Simulation summary

Q: What does RPBE give for P diffusion along the fcc-Rh (001) Σ5 twist grain boundary (remark: the same calculation in r2SCAN missed its lab check)?
A: The energy of substitutional P above the most favourable P configuration there is 0.11 eV, the E(P_Rh + V_Rh pair) − E(most stable P state there) is 0.83 eV and the excess energy of interstitial or interstitialcy P over the most favorable P state there is 0.00 eV.

Task: estimate the RPBE result for P diffusion along the coincidence interface of Cu(111) with bcc Ta(110) (matched at 14:10 surface cells, rotated by 10.2°, Ta strained by 3.1% and -2.7%) (remark: the same calculation in r2SCAN missed its lab check; an idealized interface).
Answer: energy of substitutional P above the most favourable P configuration there 0.45 eV, E(P_Cu + V_Cu pair) − E(most stable P state there) 0.75 eV and excess energy of interstitial or interstitialcy P over the most favorable P state there 0.00 eV

Q: What does DFT (PBEsol) give for P diffusion along the Σ9 (221)[1-10] STGB in fcc Ir (remark: the same calculation in r2SCAN missed its lab check)?
A: The energy of substitutional P above the most favourable P configuration there is 0.65 eV, the E(P_Ir + V_Ir pair) − E(most stable P state there) is 1.71 eV and the excess energy of interstitial or interstitialcy P over the most favorable P state there is 0.00 eV.

Q: What does DFT (PBEsol) give for in-plane P diffusion at the Cu(111)/TiN(111) coincidence interface (N-terminated TiN) (near-coincidence 4:3 cell, rotated through 30°, TiN layer under -2.4% and -2.4% in-plane strain) (remark: the same calculation in r2SCAN missed its lab check; an idealized interface)?
A: The energy of substitutional P above the most favourable P configuration there is 0.00 eV, the E(P_Cu + V_Cu pair) − E(most stable P state there) is 0.30 eV and the excess energy of interstitial or interstitialcy P over the most favorable P state there is 2.24 eV.